## GaInMn3As4 (space group P3m1, No. 156)
r2SCAN+rVV10 results
magnetic moment per atom: 1.2 μB per atom